Computed values

We ran HSE06 on Cu at the Zr position (CuZr) in monoclinic ZrO2 (charge 0, spin 1/2, about C1 symmetry, nucleus: Zr with 7 O at 2.04 to 2.27 Å, 4.74 Å from the atom with the most spin) (remark: hardly checked against measurements for such a metal; the isotropic part is numerically unsure by about 3 MHz; the isotropic part lacks core polarization) and found that its isotropic hyperfine parameter a for zirconium-91 is -2.68 MHz.
We ran DD-PBE0 on HSE06 geometries on C at the O position (CO) in HfZrO4 (space group Pc) (polar orthorhombic phase, Hf and Zr in alternate (001) planes, charge +1, spin 1/2, on the O site with 2 Hf and 2 Zr at a mean 2.19 Å, about C1 symmetry, nucleus: Zr with 7 O at 2.04 to 2.27 Å, 4.52 Å from the atom with the most spin) (remark: this charge is never the stable one; the isotropic part is numerically unsure by about 3 MHz; the isotropic part lacks core polarization) and found that its isotropic hyperfine parameter a for zirconium-91 is -7.70 MHz.